DFT results

## quartz (SiO₂) (P3₂21), fluorine-vacancy pair (F(O)–Vac(O)), charge 0, spin 1/2, about C1 symmetry, nucleus: O with 2 Si at 1.61 to 1.62 Å, 3.41 Å from the atom with the most spin
DFT-HSE06 results
isotropic ¹⁷O HFCC: -33.1 MHz
¹⁷O anisotropic HFCC A_aniso (A∥ = A_iso + 2A_aniso): -2.42 MHz
¹⁷O NQCC: -5.40 MHz
asymmetry parameter η: 0.16
N↑ − N↓ in the atom's Voronoi cell: 0.019 electrons
local s-channel spin population (PAW-sphere projection): 0.004 electrons

## intermediate in the aqueous cleavage of the Si-Si bond of Si(SiH3)(OH)2-SiH3 (a cluster model of silicon) by water (helped by NH3), 3 further explicit waters, etchant at 1 mol/L, associative path; at this point: adduct
B3LYP-D4/C-PCM results
Si-Si bond distance (bond to the leaving group): 2.368 Å

## disordered RuO2 layer on Ru(0001), with 3.8 OH per nm² (a model of ruthenium's native oxide) versus amorphous SiO2 with 4.1 OH per nm², initial uptake of MoCl5 with no inhibitor, precursor pressure at the surface 10 Pa
transition-state theory on optB88-vdW//r²SCAN+rVV10 (no better than guessing on published processes) results
remark: r2SCAN+rVV10 missed its lab check on sticking probabilities; first steps on ideal surfaces, not a film's selectivity; one patch of a glass that a learned potential made; the limits are for a further step that takes 1 s or no time; the slab has a lower form; this approach missed its lab check on selectivity; uptake on SiO2 may be too low; uptake on oxidised Ru may be too high
lower-bound estimate of the decadic logarithm of the uptake-rate ratio of oxidised Ru to SiO₂ at 400 °C: -0.8
lower-bound estimate of the decadic logarithm of the uptake-rate ratio of oxidised Ru to SiO₂ at 550 °C: -3.3
upper limit of log10 of the uptake rate on oxidized Ru over that on SiO₂ at 400 °C: 0.4
upper limit of log10 of the uptake rate on oxidized Ru over that on SiO₂ at 550 °C: 1.0

## water attack on the SiN_x model cluster Si(OH)₃-NH₂ in the aqueous phase with rupture of the Si–N bond, associative pathway in pure water, 6 extra explicit H2O
ωB97M-V/C-PCM//B3LYP-D4 results
remark: this method missed its lab check
product-complex free energy at 25 °C, referenced to the free reactants: -33.9 kJ mol⁻¹

## clean α-Al₂O₃(0001), Cl atom (in Cl5Si2; bonded to Si, and to Al of the surface; Cl-Si 2.20 Å, Cl-surface Al 2.51 Å; one of 2 alike) of reacted Si2Cl6 (split into Cl5Si2 (on Al and O) and Cl (on Al)), surface coverage 0.73 nm⁻²
r²SCAN ΔSCF on r²SCAN+rVV10 geometries results
remark: its lab check passed, but had no case like this; other products may be lower
Cl 2p3/2 core-electron binding energy (CEBE) from the adsorbate-free substrate's vacuum level on a scale anchored to one measured line: 204.35 eV

## Σ29 (730)[001] symmetric tilt grain boundary in bcc Nb
RPBE results
remark: not checked against measurements; may depend on the cell's size
interfacial work of separation: 3.01 J m⁻²

## the reaction O3* → O2* + O* on Rh(111) precovered with 9.9 O per nm², 1.01 nm² cell
harmonic transition-state theory on RPBE//rev-vdW-DF2 results
remark: the saddle has no imaginary mode on a rigid slab; the layer rearranges into a higher form than its reference, and a lower one may exist; the search may have missed a lower arrangement of the layer
log10(reaction probability per collision from the gas) at 300 °C, site blocking by the layer ignored: -3.4

## AlN, nitrogen-on-aluminum antisite defect (N(Al)), charge -2, spin 1, about Cs symmetry, nucleus: N with 1 N at 1.33 Å, part of the defect and with the most spin
r²SCAN on HSE06 geometries results
remark: in a test radical the isotropic part was over 25% off the all-electron value
isotropic ¹⁴N hfcc: 44.2 MHz
¹⁴N anisotropic hyperfine constant b (A∥ = a + 2b): -19.3 MHz

## silicon dangling bond back-bonded to three silicon atoms near the interface of Si₂N₂O with Si(001), 1.0 Å into the Si from interface 2, total charge 0, reaction: Si• + HF → Si-F + H
r²SCAN+rVV10 results
remark: one path at one site in one model; a route with other bond changes is lower; the released atom ends up bonded, not free; not checked against measurements
saddle-point energy relative to the neutral dangling bond and HF at infinite separation: 1.19 eV

## amorphous Si3N4 with 4.3 NH2 and 4.3 NH per nm², tricarbonyl(trimethylenemethane)ruthenium adsorbed on a full inhibitor layer of benzenethiol (bound by PhSH + NH2* → C6H5S* + NH3; 3.4 per nm²), 1.16 nm² cell
transition-state theory on r²SCAN+rVV10 results
remark: not checked against measurements; one patch of a glass that a learned potential made; the slab has a lower form; with estimated vibrations
common logarithm of k_des in s⁻¹ for the molecularly adsorbed species leaving intact at 150 °C: 12.9

## one Xe atom on free-standing graphene with a six-atom hole (one ring) whose 6 rim atoms each carry one H, at the TS for diffusion through the layer
r²SCAN+rVV10 results
remark: within the noise
imaginary vibrational frequency along the pathway with the membrane atoms frozen: 81 cm⁻¹

## clean (1̄11) surface of monoclinic HfO₂, one impact of a neutral 50 eV Ar atom, incident along the normal, on a line that passes 0.80 Å from O 1.2 Å below the top and 1.59 Å from Hf 1.2 Å below the top, slab at 0 K
r²SCAN+rVV10 on r²SCAN geometries results
remark: not checked against measurements; one trajectory, not a mean
lasting energy change (of the relaxed slab holding the Ar and whatever left it, at rest, over the untouched slab and the free projectile): 4.92 eV

## single gas-phase pair of neutral Mg and Ni atoms, lowest potential curve found, separated-atom asymptote set to zero
scalar-relativistic PBE0 results
remark: not checked against measurements
V(r = 1.6 Å): 3.535 eV
V(r = 1.8 Å): 1.149 eV
V(r = 2 Å): -0.171 eV
V(r = 2.2 Å): -0.748 eV

## the reaction SiH2I2* → SiH2I* + I* on Si-terminated TiSi(210) (axes b < c < a)
RPBE//rev-vdW-DF2 results
remark: it probably has a faster way to split; no saddle, as the path falls straight to the products
energy of the highest point on the proposed path relative to the adsorbed reactant: 0.04 eV
barrier along the proposed path, relative to the gas-phase reactant: -0.73 eV

## freestanding anatase (I41/amd) TiO₂ (100) slab with 8 cation layers, 1:1 replacement of oxygen by NH, 4 per side in a 72 Å² (2×1) cell
PBEsol on r²SCAN+rVV10 geometries results
remark: not checked against measurements; sensitive to the arrangement of H
absolute vacuum-level difference between the two surfaces: 0.00 eV

## monoanion [TeO(OH)₅]⁻ in water solution, octahedral, spin multiplicity 1
B3LYP-D4/C-PCM with no outer waters results
maximum harmonic vibrational wavenumber: 3751 cm⁻¹